Simulation summary

| formula | space group | system | theory | IP [eV] |
|---|---|---|---|---|
| ordered CdSn0.5Si0.5As2 | I-4 | (1 0 1) surface, top layer Cd, then As and Sn, from the bulk band edges | r²SCAN+rVV10 | 4.95 |
| Y6IrO12 | R-3 | (10-11) surface, top layer O, then O and Y, from the bulk band edges | hybrid DFT (HSE06) | 7.04 |
| langasite-type Sr3Al3NbSi2O14 | - | (10-10) surface, top layer O, then Sr, from the bulk band edges | DFT (r2SCAN) | 7.09 |
| PdAs2O6 (palladium(II) metaarsenate) | P-31m | (0001) surface, top layer half a plane of Pd, then 3 O, from the bulk band edges | hybrid DFT (HSE06) | 6.75 |
| AgCuCdGeSe4 | I-4 | (1 0 1) surface, top layer half a plane of Cd, then Se, from the bulk band edges | r²SCAN+rVV10 | 5.11 |
| brannerite-type cobalt(II) metavanadate | - | (0 1 0) surface, top layer half a plane of CoV2O6, then CoV2O6, from the bulk band edges | r²SCAN+U | 7.48 |
| Mg3Fe2O7 | Cmc21 | (100) surface, ending in O over Mg, from the bulk band edges | hybrid DFT (HSE06) | 5.93 |
| Ba2GdNbO6 (barium gadolinium niobate) | I4/m | (0 0 1) surface, top layer GdNbO4, then O, from the bulk band edges | DFT (r2SCAN) | 5.33 |
| NaCr3O8 | C2/m | (1 1 2) surface, top layer O, then O, from the bulk band edges | hybrid DFT (HSE06) | 8.37 |
| ScIn(PO4)2 | I-4m2 | (1 1 0) surface, top layer 2 O, then ScP, from the bulk band edges | hybrid DFT (HSE06) | 9.47 |
| Cu2CdGeTeSe3 | Cm | (110) surface, ending in half a plane of Te over Cu, from the bulk band edges | hybrid DFT (HSE06) | 5.63 |
| C22H24CuN4O4 | P-1 | (1 1 1) surface, top layer half a plane of H, then half a plane of H and H, from the bulk band edges | r²SCAN+rVV10 | 5.55 |